Simulation summary

antiperovskite Co<sub>3</sub>SnC, +2.4% (001) biaxial strain, out-of-plane dimension fixed by DFT-LDA => theoretical electronic band gap 0.0 eV
HfNbC<sub>2</sub> (P4/mmm, No. 123), (100)-plane biaxial strain: -1.6% by PET-MAD-S 1.6 (machine-learned potential) => energy relative to the unstrained structure 10.65 meV atom⁻¹, mean biaxial stress (tension positive) -9.331 GPa